First-principles data

compound; space group; measured; theory; remark; result
VY3O6; R-3; -; r2SCAN+U; the magnetic order is undecided; "max. atomic moment 1.59 Bohr magnetons; volume magnetization μ0M 0.17 T; energy advantage of parallel spin alignment over the best alternative arrangement 0.0 meV per magnetic atom"
CoBiO3; Pnma; CoBiO3 (tetragonal, P4mm): ordered moment 2.93 μB (for Co, 300 K); r2SCAN+U; -; "max. atomic moment 2.90 Bohr magnetons; volume magnetization μ0M 0.00 T; energy advantage of parallel spin alignment over the best alternative arrangement -40 meV per magnetic atom"
Fe2Co3Ge; Immm; -; DFT-r2SCAN; -; "max. atomic moment 3.18 Bohr magnetons; volume magnetization μ0M 1.83 T; unsigned degree of spin polarisation at EF 51 %; energy advantage of parallel spin alignment over the best alternative arrangement 92 meV per magnetic atom"
IrOsHf2; Fm-3m; -; r2SCAN+rVV10; -; "max. atomic moment 0.34 Bohr magnetons; volume magnetization μ0M 0.09 T; unsigned degree of spin polarisation at EF 20 %; energy advantage of parallel spin alignment over the best alternative arrangement 5 meV per magnetic atom"
HgEu3O; Pm-3m; -; r2SCAN+rVV10; -; "max. atomic moment 6.72 Bohr magnetons; volume magnetization μ0M 2.14 T; unsigned degree of spin polarisation at EF 57 %; energy advantage of parallel spin alignment over the best alternative arrangement 28 meV per magnetic atom"
Pd5V4; I4/mmm; -; DFT-r2SCAN; -; "max. atomic moment 1.54 Bohr magnetons; volume magnetization μ0M 0.00 T; unsigned degree of spin polarisation at EF 0.00 %; energy advantage of parallel spin alignment over the best alternative arrangement -47 meV per magnetic atom"
Ir3Ba2O10; C2/m; -; DFT-r2SCAN; -; "max. atomic moment 0.83 Bohr magnetons; volume magnetization μ0M 0.00 T; unsigned degree of spin polarisation at EF 0.00 %"
FeSb2; Pnnm; -; DFT-r2SCAN; -; "max. atomic moment 2.16 Bohr magnetons; volume magnetization μ0M 0.08 T; unsigned degree of spin polarisation at EF 21 %; energy advantage of parallel spin alignment over the best alternative arrangement -17 meV per magnetic atom"